First-principles data

B4P2AsSb (space group R3m) by GFN1-xTB (tight binding) → mean atomic volume 13.4 Å³/atom
LaScNi2Sn2 (space group P-3m1), strained +1.5% in shear between [11-20] and [0001] by PBEsol → electronic density of states near the Fermi level (within about 0.2 eV) 0.491 states/eV per atom, strain energy per atom 0.704 meV atom⁻¹, shear stress component 0.742 GPa